formula  space group  method  result
CeNBr  P4/nmm  r2SCAN+rVV10  shear modulus 31.9 GPa; modulus of elasticity in tension 76.7 GPa; Poisson ratio (ν) 0.20; density 6.30 g cm⁻³; bulk modulus (K) 23.5 GPa; A^U 5.6
Rb₂CuAuF₆  I4/mmm  r2SCAN  average atomic basin volume of rubidium from Bader analysis 24.6 Å3; average atomic basin volume of copper from Bader analysis 8.7 Å3; average atomic basin volume of gold from Bader analysis 18.6 Å3; average atomic basin volume of fluorine from Bader analysis 14.1 Å3